Calculated properties

| compound | symmetry | case | theory | remark | result |
|---|---|---|---|---|---|
| Si(111), with one H on each top Si atom | - | etch step (*Si)GeHCl2 + HF(g) → *SiH + GeHCl2F(g) (HF breaking the last Ge-Si back bond), 1.15 nm² cell | transition-state theory on rev-vdW-DF2//r²SCAN+rVV10 | r2SCAN+rVV10 missed its lab check on barriers | log10 of the rate of crossing the barrier in s⁻¹ (from the gas at 1 Torr, per free site, 25 °C) -24.7; log10 of the rate of crossing the barrier in s⁻¹ (from the gas at 1 Torr, per free site, 250 °C) -12.9; log10 of the rate of crossing the barrier in s⁻¹ (from the gas at 1 Torr, per free site, 600 °C) -6.5; log10 of the rate constant of crossing the barrier in s⁻¹ (from the adsorbed state, 25 °C) -19.5; log10 of the rate constant of crossing the barrier in s⁻¹ (from the adsorbed state, 250 °C) -6.2 |
| HfZrO4 | Cmmm | B on Hf's site, with the pure elements as reservoirs | HSE | a hybrid suits this metal reservoir poorly; not checked against measurements | formation energy with Fermi level in mid gap 6.16 eV; most stable charge with Fermi level in mid gap -1 e; formation energy with Fermi level at valence band top (charge -1) 8.82 eV |
| adsorbate-free Rh(111) | - | Ta atom (bonded to 5 Cl, and to 3 Rh of the surface) of intact adsorbed TaCl5, θ = 1.01 nm⁻² | r²SCAN ΔSCF on r²SCAN+rVV10 geometries | not checked against measurements; less sure for a transition metal in a compound | core-level Ta 4f7/2 binding-energy shift (relative to Ta bonded to 5 Cl in gaseous TaCl5, after adding the adsorbate-free surface's work function) -4.36 eV; initial-state part of the Ta 4f7/2 shift (relative to Ta bonded to 5 Cl in gaseous TaCl5, after adding the adsorbate-free surface's work function) -1.16 eV; final-state (screening) part of the Ta 4f7/2 shift (relative to Ta bonded to 5 Cl in gaseous TaCl5, after adding the adsorbate-free surface's work function) -3.20 eV |
| In-Ga-O in the amorphous phase (In:Ga at. ratio 3:1) | - | O atom (neighbours Ga at 1.91 Å (which has 5 O), Ga at 1.93 Å (5 O), In at 2.13 Å (5 O); 3.03 Å from the defect) at an O vacancy (charge 0; the missing O was bonded to 1 In and 2 Ga; nearest metals Ga at 2.0 Å, In at 2.0 Å, Ga at 2.7 Å, Ga at 3.2 Å and In at 3.5 Å), spectral broadening 1 eV, measured ZnO peak used as the energy calibration standard | LAK with a full core hole on r²SCAN geometries | not checked against measurements; a learned potential made the glass | peak cross-section of the O K-edge absorption (1st of 3 peaks) 1.15 Mb; peak cross-section of the O K-edge absorption (2nd of 3 peaks) 0.68 Mb; peak cross-section of the O K-edge absorption (3rd of 3 peaks) 0.47 Mb |